When zinc aluminate spinel is calculated with DFT-HSE06, the calculated least direct gap is 5.99 eV and the calculated band gap with spin-orbit coupling is 5.99 eV.